Calculated properties

Cl₃EuRb (Pnma, #62)
functional: PBE
atomic volume: 34.0 Å3/atom

BiIrZr (F4̄3m, #216)
functional: r2SCAN+D4
total magnetic moment per atom: 0.00 Bohr magnetons per atom

CuMn₇O₁₂ (Imm2, #44)
functional: r2SCAN
total magnetic moment per atom: 0.80 Bohr magnetons per atom

SrBiO2Cl (P21/m)
functional: r2SCAN+rVV10
atomic volume: 21.5 Å3/atom

CsSbO2 (C2/c)
functional: HSE06
calculated band gap Eg: 3.42 eV

Mg₃Se₂Te (R3m, #160)
functional: HSEsol
calculated band gap Eg: 2.55 eV

CaCdF₄ (P4/mmm, #123)
functional: the RPA on formation and cohesion (on PBEsol's orbitals)
RPA energy of formation ΔEf: -3.21 eV/atom
E_coh (RPA): 4.02 eV/atom

α-CoI₂
functional: r2SCAN+rVV10
E_f: -0.24 eV/atom
experiment: formation enthalpy = -88.7 kJ/mol (298 K)